First-principles data

At the r2SCAN+rVV10//rev-vdW-DF2 level, the reaction TaCp2* → Ta(cyclo[CCHCHCHCH])(Cp)* + H* on Si-terminated TaSi2(10-12) (remark: the same calculation in rev-vdW-DF2 missed its lab check; the surface itself rearranges) shows a forward activation barrier from the adsorbed reactant of 0.45 eV.
At the harmonic transition-state theory on RPBE//rev-vdW-DF2 level, the reaction cyclo[CCHCH(O)CHCHCH]* → cyclo[CCCH(O)CHCHCH]* + H* on Mo(321) shows a decadic logarithm of the forward rate coefficient in s⁻¹ at 200 °C of 11.6, a decadic logarithm of the forward rate coefficient in s⁻¹ at 300 °C of 11.9, a decadic logarithm of the forward rate coefficient in s⁻¹ at 400 °C of 12.2 and a log10 kb (s⁻¹ per site, unit coverages) at 300 °C of 3.0.
At the rev-vdW-DF2//r2SCAN+rVV10 level, SiH₂Cl₂ on (2×1) Si₀.₅Ge₀.₅(100) with the dimer dangling bonds saturated by chlorine, one Cl per dimer atom (molecular adsorption, coverage 0.82 nm⁻²) (remark: not checked against measurements; one random arrangement of the alloy) shows an E_ads (negative for stable adsorption) of -0.22 eV.
At the r²SCAN level, Os on Zr's site in monoclinic ZrO2 in P21/c (net spin 0 μB at charge -2 and 1 μB at charge -3, in a metastable form at charge -2) (remark: a lower electronic state was found; one charge is never the lowest (negative U); the host also self-traps holes; such energies were too low in their lab check) shows a vertical transition energy for radiative hole capture, initial charge state -3 of 2.01 eV and an optical ionization energy (vertical) for hole detrapping from charge -2 of 3.55 eV.
At the r2SCAN+rVV10 level, the band of the bend of OH bonded to two Hf (mixed with the Hf-O stretch of OH bonded to two Hf; the 3rd highest in wavenumber of 3 such; one mode per cell) at the reacting site before the step O-HfCl3* + H2O → O-HfCl2(OH)* + HCl (earlier: HfCl4 binds at O-H and loses Cl as HCl) on hydroxyl-terminated monoclinic HfO₂(1̄11) with 2.3 terminal and 2.3 bridged OH per nm² (A_cell = 1.3 nm²) (remark: not checked against measurements) shows an IR intensity per cell from the dynamic dipole normal to the surface of 19 km/mol.
According to DFT-LDA, polar orthorhombic (Pca21) ZrO2 with Sc on 6.25% of the cation sites and V on 6.25% of the cation sites (stress-free, one quasi-random Zr28Sc2V2O64 cell) (remark: not checked against measurements) has a one third of the trace of the optical dielectric tensor of 5.75.
According to rev-vdW-DF2, the MoSi₂(112) surface reaction cyclo[CH(SiH₃)CHCHCHCH]* → cyclo[CH(SiH₂)CHCHCHCH]* + H* (tetragonal crystal structure, silicon termination) has a d(Si–H) at the transition state for the bond being cleaved of 1.54 Å, a magnitude of the imaginary frequency at the transition state in the rigid-slab approximation of 104 cm⁻¹, a Bader charge on the adsorbate in the transition state (net) of -1.13 e and a ZPE(TS) − ZPE(reactant state) of -0.03 eV.
According to harmonic transition-state theory on RPBE//rev-vdW-DF2, the reaction AlH3(N(CH3)3)* → AlH3* + N(CH3)3* on Al/Ni-terminated NiAl(110) precovered with 6.4 Cl per nm² (lateral cell area: 0.94 nm²) (remark: the layer rearranges into a higher form than its reference, and a lower one may exist; the search may have missed a lower arrangement of the layer; only an estimate, as no saddle converged; may be too fast, as any rise to the separated fragments isn't counted) has a decadic logarithm of the forward rate coefficient in s⁻¹ at 200 °C of 3.2, a decadic logarithm of the forward rate coefficient in s⁻¹ at 300 °C of 5.3 and a decadic logarithm of the forward rate coefficient in s⁻¹ at 400 °C of 6.8.
According to rev-vdW-DF2, CCC adsorbed at the Ni-terminated (100) face of δ-Ni₂Si, with axes b < a < c has a minimum bond length from adsorbed-species carbon to surface silicon of 1.88 Å, a minimum bond length from adsorbed-species carbon to surface nickel of 1.93 Å and a longest intra-adsorbate C-C bond length of 1.37 Å.
According to r2SCAN+rVV10, wurtzite-type AlN with calcium substituted on 16.7% and zirconium on 16.7% of the cation sites ((0001)-oriented film at -2% biaxial strain, single Al₃₂Ca₈Zr₈N₄₈ special quasirandom structure, monodomain) (remark: not checked against measurements) has an elastic tensor component C11 of 277 GPa, an elastic tensor component C12 of 139 GPa, an elastic tensor component C13 of 124 GPa, an elastic tensor component C33 of 260 GPa and an elastic tensor component C44 of 66 GPa.
At the r2SCAN+rVV10 level, CaHfO₃ perovskite ((111)-oriented film under -2% biaxial strain, space group P21/c) (remark: not checked against measurements) shows a strain energy E_strain relative to the zero-stress cell of 39.2 meV per formula unit and a ½(σ11 + σ22) in the film plane (positive when tensile) of -5.3 GPa.
At the r2SCAN+rVV10 level, an inhibitor layer of N,N-dimethylaniline (bound by PhNMe2 → C8H10N* + ½ H2) on bare W(110) (1.48 nm² cell, 0.7 molecules per nm²) shows a mean C-W bond length to the surface of 2.43 Å, a mean N-W bond length to the surface of 2.17 Å, a mean Bader charge of the largest adsorbed fragment of a molecule of -1.54 e and a shift in the slab cell's dipole moment on inhibitor coverage, relative to the uninhibited surface (positive end towards vacuum counted as positive) of 0.92 e Å.
According to PBE0-D3(BJ)//ωB97X-D3(BJ), CoCl₂(NH₂) → CoCl(NH₂) + Cl (gas phase) (remark: not checked against measurements) has a BDE at 0 K of 2.36 eV.
At the rev-vdW-DF2 level, surface-bound SiClOH on silicon-terminated Mo₅Si₃(110) (remark: this method missed its lab check) shows a reaction energy of formation from gaseous H₂O, SiH₄, HCl and H₂ of -2.67 eV.
At the r²SCAN level, a freestanding 1.19 nm (101) film of tetragonal tungsten disilicide in #139 (12-atomic-layer slab, both surfaces Si-terminated, unrelaxed spacing of 0.99 Å to the subsurface W layer, T = 300 K, transport along [010]) (remark: not checked against measurements) shows a conductance per unit width in the ballistic limit of 8.25 G₀/nm, a ballistic conductance per unit cross-sectional area of 0.538 ×10¹⁵ S/m², a specific ballistic conductance (G/A) divided by its bulk value of 4.18 and a conductivity relative to bulk at the same constant relaxation time of 2.32.
At the PBE0-D3(BJ)//ωB97X-D3(BJ) level, the gas-phase dissociation SbEtCl2 → SbEtCl + Cl (remark: not checked against measurements) shows a BDE at 0 K of 3.47 eV.